Calculated properties

When tetragonal SrCa2AuN in P4/mmm is calculated with DFT-PBEsol, the density of states within about 0.2 eV of the Fermi level is 0.519 states/eV per atom, the shear modulus (Hill average) is 30.64 GPa, the Young's modulus (Hill average) is 77.32 GPa, the elastic constant C11 is 114.4 GPa, the elastic constant C12 is 29.62 GPa and the elastic constant C13 is 26.22 GPa.

We ran DFT-PBEsol on cubic TaCr2Mn in F-43m and found that its density of states within about 0.2 eV of the Fermi level is 0.675 states/eV per atom, its mean Fermi velocity is 2.419 10⁵ m/s, its shear modulus (Hill average) is 110.8 GPa, its Young's modulus (Hill average) is 291.1 GPa, its elastic constant C11 is 487.9 GPa and its elastic constant C12 is 146.7 GPa.

We ran AM05+U on monoclinic Ba4Pt in P2/m and found that its density of states within about 0.2 eV of the Fermi level is 0.795 states/eV per atom.

When TiRh4Zn2Ge in P4/mmm is calculated with DFT (r2SCAN), the density of states within about 0.2 eV of the Fermi level is 0.284 states/eV per atom.